Calculated properties

At the LAK level, CrNiAs [P-62m] (remark: doubtful) shows an electronic DOS in a window of about ±0.2 eV centered on the Fermi energy of 0.246 states/eV per atom and a spin polarization near the Fermi level of 2.70 %. At the r2SCAN level, Pd5NiGeSi2 [Amm2] shows an electronic DOS in a window of about ±0.2 eV centered on the Fermi energy of 0.209 states/eV per atom. According to PBEsol, ordered LaGa0.5Al0.5O3 [P4/mmm] (under an applied pressure of 5 GPa) has a unit cell dimension a of 3.792 Å, a lattice parameter c of 7.584 Å, a ρ of 7.166 g/cm^3, an average nearest-neighbor distance ⟨d_NN⟩ of 2.035 Å, a shortest center-to-vertex distance in the La coordination polyhedron of 2.668 Å and a longest La bond length in the first coordination shell of 2.695 Å. At the EAM (force field) level, FePtNi6 [Pmm2] shows a B_0 of 179 GPa. According to revPBE, Ga3N2As [I-4m2] has a ΔE_f of -0.05 eV/atom. At the PBEsol level, PtNi3GeSi3 [Pm] (under an applied pressure of 8 GPa) shows an electronic DOS in a window of about ±0.2 eV centered on the Fermi energy of 0.278 states/eV per atom. At the PBEsol level, an isolated sheet of gallium(II) selenide (GaSe) shows an E_vac − E_CBM of 3.79 eV. At the PBEsol level, CdRuAs2 [R3m] shows a ρ of 6.548 g/cm^3, an average nearest-neighbor distance ⟨d_NN⟩ of 2.398 Å, a unit cell dimension a of 3.975 Å, a lattice parameter c of 20.20 Å and an average distance from the Cd site to its 4 nearest neighbors of 2.626 Å.